DFT results

The (0001) surface of hcp Ru (P63/mmc) (8.6 Å film) was studied in LDA+SOC, where its theoretical band gap equals 0.00 eV. In the lab, bulk Ru (hexagonal, P63/mmc) shows a band gap of 0 eV (a metal, no gap).

eta-Sn4Au(001) surface (Ccce) (6.7 Å thick layer) was studied in rev-vdW-DF2 (remark: doubtful), where its density of states within about 0.2 eV of the Fermi level equals 0.568 states/eV per atom.